Within PBEsol, In₃CuAg₄ (No. 10) is found to have an average volume per atom of 18.1 Å^3/atom.